DFT results

crystal, system, functional, remark, quadrupole coupling C_Q of ⁶⁷Zn [MHz]
low-density amorphous structure of InGaZnO4 at 5.53 grams per cubic centimetre, "Zn atom (bonded to 4 O; 3.70 Å from the defect) at an O vacancy (charge +2; the missing O was bonded to 2 In and 1 Zn; nearest metals Zn at 2.8 Å, In at 2.9 Å, Zn at 3.2 Å, In at 3.3 Å and Ga at 3.6 Å)", LAK on r2SCAN geometries, such values missed their lab check; a learned potential made the glass, 11.6